First-principles data

1. otherwise clean GaAs(110), reaction PH2* → PH* + H* (decomposition of an adsorbed fragment; the group's H moves to a surface As atom that is three or more bonds from its site, and its P atom bonds to a surface Ga atom that is two bonds from its site) at two bonded surface atoms (Ga-PH2 and As-H), 1.35 nm² cell: RPBE//r2SCAN+rVV10 (remark: r2SCAN+rVV10 missed its lab check on barriers) activation energy barrier (E$_a$) 1.81 eV, barrier for the reverse reaction 0.47 eV
2. (10$\bar{1}$4)-oriented NiCl$_2$ surface, ligand transfer Cl* + HCOOH → HCOO* + HCl, which hands HCOO to a top Ni atom (originally bonded to 5 Cl), cell area 1.44 nm²: HSE06-D3(BJ)//r2SCAN+rVV10 (remark: r2SCAN+rVV10 missed its lab check on barriers; a lower path may exist) activation energy from the adsorbed state 1.20 eV, energy of the TS referenced to the separated reactants 0.30 eV, E$_{TS}$ − E$_{products}$(ads) 0.03 eV, effective barrier including desorption, defined as the largest rise from any state to a later state 1.41 eV
3. β-Si$_3$N$_4$(0001) slab with 6.0 NH$_2$ and 6.0 NH surface sites per nm², reaction N-SiH2(NEt2)* + NH2 → N-SiH(NEt2)* + NH3 (hydrogen abstraction by a radical; following N-H* + SiH2(NEt2)2 → N-SiH2(NEt2)* + HNEt2; the grafted Si is bonded to one NH of the surface), simulation cell of area 1.50 nm²: HSE06-D3(BJ)//r2SCAN+rVV10 with a CCSD(T) cluster correction (remark: not checked against measurements) activation energy from the adsorbed state 0.19 eV, E(TS) − E(separated reactants) -0.02 eV, transition-state energy relative to the adsorbed products 1.03 eV, overall barrier for reaction and desorption, taken as the largest uphill energy difference from any earlier to any later state 0.29 eV
4. bare W(110), reaction thiophene → C4H4S* (with its ring open), 1.13 nm² cell: rev-vdW-DF2//r2SCAN+rVV10 (remark: r2SCAN+rVV10 missed its lab check on barriers; the saddle may be that of another motion) activation barrier from the adsorbed state 0.08 eV, transition-state energy referenced to the reactants at infinite separation -2.65 eV
5. hydrogen-passivated Si$_{0.5}$Ge$_{0.5}$(100)-(2×1) surface with a single H on every dimer atom, reaction Si-H* + BCl3 → Si-Cl* + BHCl2, supercell area of 1.22 nm²: ωB97M-V//r2SCAN+rVV10 (remark: r2SCAN+rVV10 missed its lab check on barriers; one random arrangement of the alloy) activation barrier from the adsorbed state 0.69 eV, transition-state energy referenced to the reactants at infinite separation 0.33 eV
6. a-TiO$_2$ slab with 4.1 surface OH per nm², reaction O-H* + HfCpCl3 → O-HfCl3* + CpH (HfCpCl3 = trichloro(cyclopentadienyl)hafnium), supercell area of 1.46 nm²: optB88-vdW//r2SCAN+rVV10 (remark: r2SCAN+rVV10 missed its lab check on barriers; one patch of a glass that a learned potential made) activation barrier from the adsorbed state 0.99 eV, transition-state energy referenced to the reactants at infinite separation -0.71 eV
7. Si(100)-(2×1) surface with one OH and one H per dimer and all OH groups aligned on one side of the row, reaction Mo(CO)6 → Mo(CO)5* + CO, supercell area of 1.18 nm²: r2SCAN+rVV10 (remark: this method missed its lab check on barriers) activation barrier from the adsorbed state 1.32 eV, transition-state energy referenced to the reactants at infinite separation 0.83 eV
8. bare TiN film surface, (100) orientation, reaction MoF6 → MoF5* + F* (dissociative adsorption), surface supercell of 1.16 nm²: r2SCAN+rVV10 (remark: this method missed its lab check on barriers; a higher saddle may lie on the way; a structure isn't fully relaxed; its electronic state is in doubt; the path was followed in a higher electronic state) activation energy from the adsorbed state 0.71 eV, apparent barrier referenced to separated reactants -4.56 eV, barrier for the reverse reaction 2.51 eV
9. a-SiO$_2$ slab with 4.1 surface OH per nm², reaction O-H* + RuCpEt(CO)2 → O-Ru(C5H5)(CO)2* + C2H6 (RuCpEt(CO)2 = dicarbonyl(cyclopentadienyl)(ethyl)ruthenium), supercell area of 1.45 nm²: ωB97M-V//r2SCAN+rVV10 (remark: r2SCAN+rVV10 missed its lab check on barriers; an approximate top, which may be no true saddle; one patch of a glass that a learned potential made; the slab has a lower form) activation barrier from the adsorbed state 1.09 eV, transition-state energy referenced to the reactants at infinite separation 0.06 eV
10. otherwise hydrogen-terminated Ge(001) 2x1 surface, reaction Si2H5* → SiH* + SiH4(g) (elimination from an adsorbed fragment; the group's SiH3 leaves with one of its own H atoms) at the two atoms of one dimer (Ge-Si2H5 and Ge-H), surface supercell of 2.56 nm²: r2SCAN+rVV10 (remark: not checked against measurements) activation barrier relative to the start of the reaction pathway 1.88 eV, barrier for the back reaction of the adsorbed products 0.09 eV, energetic span of the reaction path, desorption included (largest rise from any state to a later one) 2.03 eV
11. clean ($\bar{1}$11)-oriented slab of monoclinic ZrO$_2$, etch step CF4(g) → CF3 (on 1 O) + F (on 1 Zr) (CF4 breaking its C-F bond), cell area 1.33 nm²: ωB97M-V//r2SCAN+rVV10 (remark: not checked against measurements) activation energy from the adsorbed state 2.31 eV, energy of the TS referenced to the separated reactants 1.93 eV, reverse activation barrier, E$_a$,rev 4.15 eV, effective barrier, defined as the largest rise from any state to a later state 2.31 eV
12. clean (111) surface of palladium, etch step SF6(g) → F (on 1 Pd) + F (on 3 Pd) + SF4 (on 1 Pd), where the SF4 is held only through its F, with no bond from its S to the surface (SF6 breaking its S-F bond), cell area 1.05 nm²: RPBE//r2SCAN+rVV10 (remark: not checked against measurements; its electronic state is in doubt) activation energy from the adsorbed state 0.80 eV, energy of the TS referenced to the separated reactants 1.04 eV, reverse activation barrier, E$_a$,rev 0.88 eV, effective barrier, defined as the largest rise from any state to a later state 1.04 eV
13. F-terminated m-HfO$_2$($\bar{1}$11) (18.3 F nm⁻²), etch step *HfF4 + HCl(g) → *HfF4-Cl + H (on 1 O) (HCl splitting its H-Cl bond), starting geometry around one Hf atom: Hf-O bonds of 1.96, 1.98, 2.22 Å, Hf-F bonds of 2.01, 2.05, 2.14, 2.34 Å, in a cell of 1.31 nm²: HSE06-D3(BJ)//r2SCAN+rVV10 (remark: not checked against measurements; the surface is metastable, as it has a lower form) activation energy from the adsorbed state 1.17 eV, energy of the TS referenced to the separated reactants 0.74 eV, reverse activation barrier, E$_a$,rev 0.08 eV, effective barrier, defined as the largest rise from any state to a later state 1.17 eV
14. hydrogen-terminated 4H-SiC(11$\bar{2}$0) surface, reaction H* + H* → H2(g) (recombinative desorption) at two bonded surface atoms (Si-H and C-H), surface supercell of 1.07 nm²: r2SCAN+rVV10 (remark: this method missed its lab check on barriers) activation energy barrier (E$_a$) 3.48 eV, barrier for the back reaction of the adsorbed products 0.51 eV
15. hydroxyl-terminated α-Al$_2$O$_3$(0001), 15.3 bridging OH per nm², reaction O-H* + (O)2MoF4* → (O)3MoF3* + HF (later ligand exchange; following O-H* + MoF6 → O-MoF5* + HF and then O-H* + O-MoF5* → (O)2MoF4* + HF; the grafted Mo is bonded to two O and one OH of the surface), surface supercell of 1.37 nm²: HSE06-D3(BJ)//r2SCAN+rVV10 (remark: r2SCAN+rVV10 missed its lab check on barriers) activation energy barrier (E$_a$) 0.79 eV, barrier for the back reaction of the adsorbed products 0.54 eV, energetic span of the reaction path, desorption included (largest rise from any state to a later one) 0.82 eV
16. clean molybdenum (110) surface, reaction AlMe3 → AlMe2* + Me* (AlMe3 = trimethylaluminium), supercell area of 1.12 nm²: optB88-vdW//r2SCAN+rVV10 (remark: r2SCAN+rVV10 missed its lab check on barriers; a lower path may exist; a lower, reacted state exists) activation barrier from the adsorbed state 0.03 eV